DFT results

Crystal & Space group & System & Method & Remark & Directionally averaged hole effective mass (harmonic mean) [m₀] \\
\hline
CrPtF6 & P-1 & on the lattice of CuPtF6 & DFT (PBEsol) & doubtful: the gap is so narrow that the bands may be inverted & 1.677 \\